Calculated properties

Calculations on ScMg2Se3F in P-6m2 (-3% isotropic strain within the (0001) plane) with DFT-HSE06 yield a calculated E_g of 2.34 eV.